Calculated properties

r2SCAN+D3(BJ)+SOC run on Ga1 La1 Rh1 (P6₃/mmc) finished: N(E) within ~0.4 eV of EF = 0.694 states/eV per atom
BLYP run on K2InBiCl6 (R3) finished: calculated largest Eg near the Fermi energy = 2.523 eV, calculated gap between the highest occupied and lowest unoccupied levels = 2.523 eV
HSE06 run on CaAlAsO (P63mc), (11-20) surface, 3.9 Å film finished: conduction band minimum below the vacuum level = 2.30 eV
PBEsol+D3(BJ) run on Sr1 Te3 (P-42₁m), (100) surface plane, 3.9 Å film finished: surface energy per unit area = 0.70 J/m2
vdW-DF2 run on Co2 Fe4 Mn3 Ni1 (Pmmm), (110) surface plane, 8.0 Å film (remark: doubtful) finished: N(E) within ~0.2 eV of EF = 1.463 states/eV per atom, spin polarisation near the Fermi level = -8.13 %, largest single-site spin moment (m_max) = 2.344 Bohr magnetons
N12-SX run on Cl2 H2 Mg1 O1 (Pnma), (100) surface plane, 8.8 Å film finished: conduction band minimum below the vacuum level = 1.96 eV
PBEsol run on Ag2 Co2 Cu3 (Cm), Pb at the Ag position (next to 4 Ag, 5 Co and 3 Cu), 1 in 10 finished: lattice parameter a = 8.597 Å, b = 2.661 Å, lattice constant c = 7.908 Å, ⟨dNN⟩ (dopant site, 12-fold coordination) = 2.742 Å, change in cell volume per atom = 1.540 %
HSE06 run on As2 C2 Hf1 Ta3 (P3m1) finished: N(E) within ~0.4 eV of EF = 0.218 states/eV per atom